monoclinic TlCuSbSe₃ [P2₁/m, No. 11]
functional: r2SCAN+rVV10
formation energy from the elements: -0.29 eV per atom